Calculated properties

monoclinic ZrO$_{2}$ (space group P2$_{1}$/c), In atom occupying a Zr lattice site, charge +1, spin 1, about C1 symmetry, nucleus: Zr with 7 O at 2.08 to 2.21 Å, 3.75 Å from the atom with the most spin by DD-PBE0 on HSE06 geometries (remark: a lower, rearranged state exists; the isotropic part lacks core polarization) -> ⁹¹Zr anisotropic hyperfine coupling constant b (A∥ = a + 2b) -0.27 MHz